DFT results

With HSE, we obtain for substitutional C on the N site (C_N) in TaMoN (#8) (1/12 substitution) a near-Fermi-level density of states (DOS, window half-width ≈ 0.4 eV) of 0.459 states/eV per atom. Calculations on NaY2AgSe4 (P2/m) with DD-r²SCANH yield a calculated largest gap near E_F of 2.909 eV and a calculated energy gap between occupied and unoccupied states of 2.909 eV. Calculations on the (100) surface plane of HfTaNb (#107) (8.4 Å thick film) with r²SCAN+SOC (remark: doubtful: it includes the strain energy of another functional's geometry) yield a surface energy σ of 2.20 J/m^2. With HSE, we obtain for Y3ScO6 (#36) a calculated largest gap near E_F of 5.434 eV and a calculated energy gap between occupied and unoccupied states of 5.434 eV.